First-principles data

At the SCAN+rVV10 level, Br1 S11 Sn6 Te4 Zr2 (Cm) shows a density of states within about 0.4 eV of the Fermi level of 0.224 states/eV per atom.